DFT results

A (001)-oriented surface of beta-LiSn (17.1 Å thick film) was studied in hybrid DFT (HSE06), where its work function equals 4.05 eV.

A (010)-oriented surface of Mn₂Rh₃Si (Cmmm, #65) (12.6 Å thick film) was studied in DFT (PBEsol), where its work function equals 4.80 eV.